DFT-PBE run on fluorite-type SnO2 (Fm-3m), on the lattice of ZrO2 finished: lowest optical-branch frequency at the BZ center (negative for an imaginary mode) = 312.3 cm-1
MACE-MPA-0 (machine-learned potential) run on GaAgPtCd (F-43m, cubic) finished: lowest optical-branch frequency at the BZ center (negative for an imaginary mode) = 70.48 cm-1
PW91 run on HgCdTe2 (P3m1, trigonal) finished: lowest optical-branch frequency at the BZ center (negative for an imaginary mode) = 19.51 cm-1
PET-MAD-S 1.6 (machine-learned potential) run on VNa2NO6 (R32, rhombohedral) finished: lowest optical-branch frequency at the BZ center (negative for an imaginary mode) = -228.0 cm-1
CHGNet 0.3.0 (machine-learned potential) run on Zr2HfSiO8 (Pmm2, orthorhombic) finished: lowest optical-branch frequency at the BZ center (negative for an imaginary mode) = -233.3 cm-1
PET-MAD-S 1.6 (machine-learned potential) run on AlCuNb2 (Pmmm, orthorhombic), ε_biax = -1% in the (001) plane finished: lowest optical-branch frequency at the BZ center (negative for an imaginary mode) = 79.02 cm-1
DFT (r2SCAN) run on Ru2TaTi (P4/mmm, tetragonal), at 4 GPa finished: lowest optical-branch frequency at the BZ center (negative for an imaginary mode) = 136.1 cm-1
PET-OMat-S (machine-learned potential) run on antimony sulfide, atomically thin sheet, biaxial strain ε∥ = +1% finished: lowest optical-branch frequency at the BZ center (negative for an imaginary mode) = 44.76 cm-1
DFT (r2SCAN) run on CdPSe3, sheet, +2% biaxial strain in its plane (remark: doubtful) finished: lowest optical-branch frequency at the BZ center (negative for an imaginary mode) = 24.02 cm-1
PET-MAD-S 1.6 (machine-learned potential) run on Sc4Te2Se (R-3m, rhombohedral) finished: lowest optical-branch frequency at the BZ center (negative for an imaginary mode) = 64.42 cm-1
SevenNet-l3i5 (machine-learned potential) run on HfZr3O8 (P1) finished: lowest optical-branch frequency at the BZ center (negative for an imaginary mode) = 101.7 cm-1
DFT-PBEsol run on TiLaKO4 (P4/nmm, tetragonal), at 2.5 GPa finished: lowest optical-branch frequency at the BZ center (negative for an imaginary mode) = 63.99 cm-1, average high-frequency dielectric constant = 4.590, directionally averaged long-wavelength refractive index = 2.142, birefringence Δn (ne − no) = -0.125
PET-MAD-S 1.6 (machine-learned potential) run on Mg4HfN4 (P-43m) finished: lowest optical-branch frequency at the BZ center (negative for an imaginary mode) = 208.1 cm-1
WC run on wurtzite indium(III) nitride, ε_biax = -2.25% in the (10-10) plane finished: lowest optical-branch frequency at the BZ center (negative for an imaginary mode) = 80.73 cm-1
PET-OMat-S (machine-learned potential) run on copper chromium disulfide (R3m, rhombohedral), ε_biax = +2% in the (0001) plane finished: lowest optical-branch frequency at the BZ center (negative for an imaginary mode) = 68.07 cm-1
DFT-PBEsol run on calcite-type zinc carbonate, ε_biax = +1.6% in the (0001) plane finished: lowest optical-branch frequency at the BZ center (negative for an imaginary mode) = 140.6 cm-1, average high-frequency dielectric constant = 3.525, directionally averaged long-wavelength refractive index = 1.877, birefringence Δn (ne − no) = -0.269 [measured: unstrained ZnCO3 (R-3c): refractive index 1.7; unstrained ZnCO3 (smithsonite, R-3c): size of the birefringence 0.225 (at 589 nm, uniaxial negative)]